Simulation summary

TiMoN2 [P-6m2], (11-20) surface, 8.6 Å film
functional: PBE
work function: 4.05 eV

ZrPtSn(110) surface [F-43m], 11.3 Å thick layer
functional: r2SCAN
work function: 4.21 eV